With RPA@r2SCAN, we obtain for Mg2PdIn (P4/mmm) (remark: doubtful: the cell and its end members may not have kept one structure) an E_mix (ref. Pd3In and Mg3In, both Pm-3m) of -158.6 meV/atom.